formula & system & method & remark & result \\
\hline
amorphous SiO$_{2}$ with 4.1 OH/nm² & H2 adsorbed on a full inhibitor layer of dichlorodimethylsilane (bound by SiMe2Cl2 + H* → SiC2H6Cl* + HCl; 2.8 per nm²), cell footprint 1.45 nm², gas pressure set to 10 Pa & transition-state theory on optB88-vdW//r2SCAN+rVV10 & r2SCAN+rVV10 missed its lab check on layers' densities and losses; one patch of a glass that a learned potential made; the slab has a lower form & log10 of the equilibrium fractional coverage by the intact molecule, ignoring reactions (250 °C) -7.3 \\
OH-covered m-HfO$_{2}$(-111) (terminal hydroxyls: 2.3 nm⁻², bridging hydroxyls: 2.3 nm⁻²) & reaction Ru(tmm)(CO)3 → Ru(tmm)(CO)2* + CO (Ru(tmm)(CO)3 = tricarbonyl(trimethylenemethane)ruthenium) at a full inhibitor layer of (dimethylamino)trimethylsilane (bound by SiMe3(NMe2) + H* → SiC3H9* + C2H7N; 3.1 per nm²), cell footprint 1.31 nm², gas pressure set to 10 Pa & transition-state theory on optB88-vdW//r2SCAN+rVV10 & not checked against measurements; from a constrained structure, not a true saddle; with estimated vibrations & Arrhenius activation energy of the reaction from the adsorbed state (250 °C) 4.85 eV; log10 of the rate constant of the reaction from the adsorbed state in s⁻¹ (250 °C) -33.9; log10 of the reaction probability per collision (250 °C) -47.3 \\